Computed values

Calculations on Ni₂HTeO₆ (P1, #1) with DFT (r2SCAN) yield a maximum local magnetic moment of 1.65 μB, a saturation magnetisation μ_0M_s of 0.00 T and an energy change from FM to the most stable non-FM ordering of -4 meV per magnetic atom.
With DFT (r2SCAN), we obtain for ZrV₂Se₄ (C2/m, #12) a maximum local magnetic moment of 2.23 μB, a saturation magnetisation μ_0M_s of 0.00 T and an energy change from FM to the most stable non-FM ordering of -117 meV per magnetic atom.
Calculations on Mn₉Co₈CdAl₁₈ (C2/m, #12) with DFT (r2SCAN) yield a maximum local magnetic moment of 3.10 μB, a saturation magnetisation μ_0M_s of 0.56 T, an absolute value of the spin polarization at E_F of 17 % and an energy change from FM to the most stable non-FM ordering of 29 meV per magnetic atom.
Calculations on Mn₈FeNi₉Al₁₈ (C2/m, #12) with DFT (r2SCAN) yield a maximum local magnetic moment of 3.06 μB, a saturation magnetisation μ_0M_s of 0.65 T, an absolute value of the spin polarization at E_F of 5 % and an energy change from FM to the most stable non-FM ordering of 6 meV per magnetic atom.